Computed values

- RaCd₂As₂ (P3̄m1): r²SCAN+rVV10 magnetic moment per atom 0.0 μB per atom
- Ni4PdGaAs (P4/mmm): DFT-r2SCAN magnetic moment per atom 0.0 μB per atom